Q: What does r²SCAN give for Mg4TeS3O16 in P-43m?
A: The threshold energy for strong absorption (10 per micrometer) is 5.601 eV, the reflectance at 589 nm is 2.855 %, the 589 nm refractive index is 1.407, the Im(ñ) at 589 nm is 0.000, the 193 nm refractive index is 1.423 and the Im(ñ) at 193 nm is 0.001.

Task: estimate the GGA-PBEsol result for Mg<sub>3</sub>SnSSe<sub>3</sub> in Cm, monoclinic.
Answer: threshold energy for strong absorption (10 per micrometer) 2.042 eV, reflectance at 589 nm 40.66 %, 589 nm refractive index 4.410, Im(ñ) at 589 nm 0.677, 193 nm refractive index 1.988 and Im(ñ) at 193 nm 2.143

Task: estimate the GGA-PBEsol result for Ba<sub>3</sub>P<sub>2</sub>S<sub>8</sub> in P-3m1, trigonal.
Answer: threshold energy for strong absorption (10 per micrometer) 3.187 eV, reflectance at 589 nm 21.82 %, 589 nm refractive index 2.753, Im(ñ) at 589 nm 0.004, 193 nm refractive index 2.224 and Im(ñ) at 193 nm 1.588

Task: estimate the M06-SX result for the rubidium rhodium oxide Rb<sub>4</sub>RhO<sub>4</sub> in C2/m, monoclinic.
Answer: threshold energy for strong absorption (10 per micrometer) 3.748 eV, reflectance at 589 nm 10.37 %, 589 nm refractive index 1.950, Im(ñ) at 589 nm 0.000, 193 nm refractive index 1.853 and Im(ñ) at 193 nm 0.221